First-principles data

[LAK] Lu3AlTe6 (No. 148): calculated smallest valence-to-conduction band gap at the same k-point = 1.586 eV
[rev-vdW-DF2] InGeS3 (No. 162): average volume per atom = 22.6 Å³/atom
[HSEsol] W5Mo3 (P4/mmm): elastic modulus C44 = 145.2 GPa, Poisson's ratio (Voigt–Reuss–Hill average) = 0.286, longitudinal sound speed in the polycrystalline material = 5.809 km/s, aggregate shear-wave velocity VS = 3.178 km/s, Debye temperature (elastic) = 424.1 K
[EAM (force field)] MgTiFe4 (F-43m): average volume per atom = 14.1 Å³/atom
[LDA] Ta2MnIr2NiZn2 (No. 115): near-Fermi-level density of states (DOS, window half-width ≈ 0.2 eV) = 0.427 states/eV per atom
[optB88-vdW] RhPtCuAl3 (No. 25) (remark: doubtful: it includes the strain energy of another functional's geometry): E_form = -0.30 eV per atom
[r2SCAN] MoCu2 (No. 139): a-axis length = 2.618 Å, c = 11.25 Å, density = 9.606 g/cc, mean nearest-neighbor separation = 2.547 Å
[r2SCAN] Ca2CoTeO6 (No. 14), spins ferromagnetic (remark: doubtful): harmonic average of the effective mass of holes over crystal directions = 6.950 m₀
[PBEsol] Ca2Si3O8 (No. 12): calculated smallest valence-to-conduction band gap at the same k-point = 4.812 eV
[r2SCAN] PdAu6In (I4/mmm): E_form = -0.16 eV per atom
[PBEsol] Ta2WCo5Ni4 (Pmm2): average volume per atom = 11.6 Å³/atom
[PBEsol] LiAlPb2O6 (No. 146): E_form = -1.65 eV per atom
[HSE06] Na3VTe4 (No. 217): calculated smallest valence-to-conduction band gap at the same k-point = 0.879 eV, polycrystalline shear modulus in the Voigt-Reuss-Hill approximation = 3.40 GPa, Hill-averaged Young's modulus = 9.62 GPa, elastic modulus C11 = 28.69 GPa, elastic modulus C12 = 13.08 GPa, elastic modulus C44 = 1.80 GPa
[RPA@r2SCAN] Al3Se2 (No. 166): E_form = -0.39 eV per atom
[EAM (force field)] Co2Ag3Al2 (No. 12), -0.8% biaxial strain in the (001) plane (remark: doubtful: it relaxed to a cell whose proportions differ from the given one's by over 8%): E_strained − E_unstrained = 0.950 meV/atom, half-trace of the in-plane stress tensor (compression negative) = -1.269 GPa
[B3PW91] GeSbSe (No. 12): calculated electronic band gap = 1.00 eV
[LDA] LaGeBi2 (No. 123): average volume per atom = 26.7 Å³/atom
[PBEsol] Pb2La2ZnW2O12 (No. 148): average volume per atom = 12.9 Å³/atom
[LDA] NpGa2 (Fd-3m): average volume per atom = 17.6 Å³/atom
[PBEsol] Sc4GaC2Pb (No. 187): E_form = -0.62 eV per atom
[PET-OMat-S (machine-learned potential)] Li2MnGeSe4 (No. 121): polycrystalline shear modulus in the Voigt-Reuss-Hill approximation = 15.25 GPa, Hill-averaged Young's modulus = 40.01 GPa, elastic modulus C11 = 52.12 GPa, elastic modulus C12 = 33.79 GPa, elastic modulus C13 = 25.89 GPa, elastic modulus C33 = 46.35 GPa
[PBEsol] CoPd3 (No. 65): net spin moment = 0.76 μ_B/atom [lab value: CoPd3 (phase not stated): saturation moment per atom = 0.84 μB]
[rev-vdW-DF2] GeGaPSe (No. 156): K0 = 33 GPa
[PBEsol] ordered Be3Cd0.5Hg0.5Se4 (No. 216): E_form = -0.61 eV per atom